Simulation summary

We ran GGA-PBEsol on Fe$_{7}$Co$_{4}$Ni$_{3}$ in No. 123 (uniaxial [001] strain of -2.25%) and found that its computed electronic band gap is 0.00 eV.
When MgPt2 in Fd-3m is calculated with revPBE, the computed electronic band gap is 0.00 eV.
When a two-dimensional structure of MoSe$_{2}$ (lattice parameters set to NbSe$_{2}$ values) is calculated with GGA-PBE, the computed minimum direct energy gap is 1.159 eV.
When Fe$_{9}$Pt$_{2}$Ni in No. 123 is calculated with GGA-PBE (remark: doubtful), the D(E) averaged from about 0.4 eV below to about 0.4 eV above E$_{F}$ is 0.939 states/eV per atom.